First-principles data

Q: What does DFT-PBEsol give for In2PAs [P-4m2] (-1.2% biaxial strain in the (001) plane) (remark: without LO-TO splitting)?
A: The maximum zone-center phonon frequency (no LO-TO splitting) is 299 cm-1.

Task: estimate the DFT (LDA) result for rhombohedral IrPt₂NiSi₂ [No. 166].
Answer: D_calc 13.35 g/cm^3, mean nearest-neighbor separation 2.386 Å, lattice constant a 3.366 Å, lattice parameter c 26.52 Å and ⟨dNN⟩ (Ir site, 8-fold coordination) 2.809 Å

Q: What does revTPSS give for orthorhombic AlBAs₂ [No. 51] (remark: doubtful)?
A: The mean density of states in a window of roughly ±0.2 eV centred on EF is 0.044 states/eV per atom.

Q: What does HSE06@PBE give for cubic LiAlH₄ [No. 215] (+1.5% biaxial strain parallel to (110), zero out-of-plane strain)?
A: The calculated minimum direct band gap is 6.486 eV.

Task: estimate the DFT-PBE result for tetragonal MgLaLuO₄ [No. 107].
Answer: reciprocal of the direction-averaged inverse hole effective mass 2.188 m0

Task: estimate the PBE+D3(BJ) result for hexagonal FeTaP₂I₂ [No. 187] (biaxially strained by +0.8% in the (0001) plane).
Answer: magnetic moment per atom 0.23 Bohr magnetons per atom

Task: estimate the PET-MAD-S 1.6 (machine-learned potential) result for baddeleyite-type TiO2 [P21/c] (+2% biaxial strain in the (100) plane) (remark: doubtful).
Answer: ΔE vs. the undeformed cell -10.24 meV/atom and direction-averaged in-plane stress σip (positive for tension) -2.805 GPa

Task: estimate the rev-vdW-DF2 result for orthorhombic Ge₂NF [No. 39] (external pressure of 1.5 GPa).
Answer: maximum distance from Ge to its first-shell neighbors 2.054 Å and dilatation ΔV/V -2.577 %

Q: What does HSE06@PBE give for rhombohedral ordered In₀.₅Ga₁.₅O₃ [No. 146] (+3% biaxial strain parallel to (0001), zero out-of-plane strain)?
A: The calculated band gap Eg is 3.37 eV.
As measured, In0.5Ga1.5O3 (alloy) has a band gap of 4.55 eV (PLD film).

Q: What does optB88-vdW give for trigonal MoRu [No. 164] (remark: doubtful: it includes the strain energy of another functional's geometry)?
A: The formation energy per atom is 0.18 eV/atom.

Task: estimate the PW91 result for trigonal Ru₆Ir [No. 164] (external pressure of 3 GPa).
Answer: mean atomic volume 13.9 Å^3/atom

Q: What does r2SCAN+D3(BJ) give for rhombohedral ZnCdGaSc₃O₈ [No. 160]?
A: The formation energy per atom is -2.85 eV/atom.

Task: estimate the DFT-PBE result for Au2Ni3Sb2 [Cm].
Answer: mean density of states in a window of roughly ±0.2 eV centred on EF 0.580 states/eV per atom

Task: estimate the DFT-r2SCAN result for monoclinic TiTa₂NbN₄ [No. 10].
Answer: lattice constant a 5.333 Å, unit cell dimension b 3.083 Å, lattice parameter c 5.379 Å, D_calc 11.11 g/cm^3, mean nearest-neighbor separation 2.169 Å and β angle of the conventional unit cell 109.3 deg

Task: estimate the DFT-PBEsol result for cubic perovskite CsSnBr₃.
Answer: K0 23 GPa

Q: What does DFT (LDA) give for trigonal ordered Ga₀.₇₅Al₀.₂₅Sb [No. 156]?
A: The mean atomic volume is 27.8 Å^3/atom.